Computed values

With ωB97M-V//ωB97X-D3(BJ), we obtain for the gas-phase dissociation Ni(OH)(dmamp)⁺ → Ni(dmamp) + OH⁺ (dmamp: 1-dimethylamino-2-methyl-2-propoxo) (remark: not checked against measurements) a 0 K dissociation energy of 9.05 eV.
Calculations on the gas-phase dissociation Ti(MeCp)H3⁻ → TiH3⁻ + MeCp with ωB97M-V//ωB97X-D3(BJ) (remark: not checked against measurements; unsure, as CCSD(T) disagrees) yield a 0 K dissociation energy of 3.78 eV.
With ωB97M-V//ωB97X-D3(BJ), we obtain for the gas-phase dissociation As(NEtMe)2(OH)⁻ → As(NEtMe)(OH)⁻ + NEtMe (remark: not checked against measurements; the ion is at best metastable) a 0 K dissociation energy of 1.00 eV.
With ωB97M-V//ωB97X-D3(BJ), we obtain for the gas-phase dissociation Y(NH2)(OiPr)2⁻ → Y(NH2)(OiPr)⁻ + OiPr (remark: not checked against measurements) a 0 K dissociation energy of 4.46 eV.